First-principles data

ZrO2 in Pca21, (100) surface, 10.5 Å film
functional: MACE-MPA-0 (machine-learned potential)
E_surf: 1.0 J m⁻²
experiment: ZrO2 (monoclinic, P21/c): mean surface energy 2.9 J/m² (surface enthalpy, hydrated surface, averaged over facets, calorimetry on nanoparticles)

Ir2Pd3 in No. 71, (001) facet, 13.6 Å film
functional: DFT (PBEsol)
E_surf: 2.1 J m⁻²